When a single N-for-O substitution in a low-density model of amorphous InGaZnO4 at 5.53 g/cm³ (average over sites) is calculated with HSE06 hybrid DFT (remark: a learned potential made the glass; not checked against measurements, and a related check on crystals missed; a single hole may be bound too weakly), the E_c − ε(0/+) is 0.84 eV, the E_c − ε(−/0) is 0.90 eV, the ε(0/+) − E_v is 1.66 eV and the ε(−/0) − E_v is 1.60 eV.